With LDA, we obtain for V2HfSi [Fm-3m] (remark: doubtful) an electronic DOS in a window of about ±0.2 eV centered on the Fermi energy of 0.940 states/eV per atom and a ⟨vF⟩ of 1.920 10⁵ m/s.
Calculations on NiTi3 [R-3m] with LDA yield an electronic DOS in a window of about ±0.2 eV centered on the Fermi energy of 1.299 states/eV per atom and a ⟨vF⟩ of 2.377 10⁵ m/s.
Calculations on TaNbRu6 [P4/mmm] (+2.4% shear strain between [001] and [110]) with GGA-PBEsol yield an electronic DOS in a window of about ±0.2 eV centered on the Fermi energy of 1.136 states/eV per atom, a strain energy per atom of 4.932 meV per atom and a σ_shear of 4.551 GPa.
With GGA-PBEsol, we obtain for PdAuSn8 [C222] (uniaxial [010] strain of +1.6%, laterally clamped) an electronic DOS in a window of about ±0.2 eV centered on the Fermi energy of 0.405 states/eV per atom, a strain energy per atom of 1.815 meV per atom and a σ_uniaxial (tensile > 0) of 1.345 GPa.
Calculations on TaTiCo6 [P-6m2] (in the unit cell of TaVCo6) with LDA yield an electronic DOS in a window of about ±0.2 eV centered on the Fermi energy of 1.192 states/eV per atom.
Calculations on a sheet of MoReS2Se2 (+0.5% biaxial strain in its plane) with GGA-PBE yield an electronic DOS in a window of about ±0.2 eV centered on the Fermi energy of 0.535 states/eV per atom, a strain energy per atom of 0.351 meV per atom and a mean in-plane 2D stress (positive = tensile) of 0.467 N/m.
With LDA, we obtain for Pb4C3Ge [P-43m] an electronic DOS in a window of about ±0.2 eV centered on the Fermi energy of 0.162 states/eV per atom, an isotropic shear modulus μ (Hill approximation) of 36.46 GPa, a polycrystalline Young's modulus (Hill) of 94.67 GPa, an elastic modulus C11 of 113.1 GPa, an elastic modulus C12 of 60.76 GPa and an elastic modulus C44 of 45.54 GPa.
Calculations on Hf2Ti3SiCN3 [Imm2] (in the unit cell of Hf2Zr3SiCN3) with GGA-PBEsol yield an electronic DOS in a window of about ±0.2 eV centered on the Fermi energy of 0.382 states/eV per atom.